DFT results

- BaAg<sub>2</sub>MnSe<sub>4</sub> (#23): MS1 density of electronic states g(E) within roughly 0.2 eV on either side of the Fermi level 0.329 states/eV per atom, spin polarisation in the vicinity of the Fermi level 65.23 %, maximum spin magnetic moment on a single atom 3.496 μ_B
- C<sub>2</sub>H<sub>9</sub>N<sub>5</sub>O<sub>7</sub> (#2): HISS calculated electronic band gap 3.35 eV